Simulation summary

crystal & space group & case & method & remark & formation energy E_f [eV] \\
\hline
tetragonal ScZr9In2 & P4/mmm, #123 & neutral antisite scandium on the indium sublattice (Sc_In), vs. pure elements, 24 atoms/cell & PBEsol & - & 1.42 \\
orthorhombic Co6Ni3Cu & Amm2, #38 & neutral cobalt vacancy (V_Co) (next to 7 Co, 1 Cu and 4 Ni), vs. pure elements, 30 atoms/cell & r²SCAN+rVV10 & doubtful: it includes the strain energy of another functional's geometry & 1.88 \\
rhombohedral Y5C & R-3m, #166 & neutral yttrium vacancy (V_Y) (site 3 of 3), 24-atom cell, Y-rich growth conditions & PBEsol & - & 2.05 \\
Hf2SnGeO8 & Cmm2 & neutral Ge-on-Sn antisite, 48-atom cell, from the pure elements & PBEsol & - & 0.40 \\
tetragonal NpAsS & P4/nmm, #129 & neutral arsenic interstitial (As_i), vs. pure elements, 24 atoms/cell & r2SCAN & doubtful: it includes the strain energy of another functional's geometry & 3.63 \\
monoclinic Zr3TiMoC5 & Cm, #8 & neutral carbon vacancy (V_C) (site 5 of 5), vs. pure elements, 30 atoms/cell & MACE-MPA-0 (machine-learned potential) & - & -0.56 \\
orthorhombic BaAl2S2Se2 & Cccm, #66 & neutral interstitial lithium atom (Li_i), vs. pure elements, 42 atoms/cell & HSE06 & - & 0.95 \\
rhombohedral V3Cr2Al2 & R-3m, #166 & neutral antisite aluminum on the chromium sublattice (Al_Cr), vs. pure elements, 28 atoms/cell & r2SCAN & doubtful: it includes the strain energy of another functional's geometry & 0.19 \\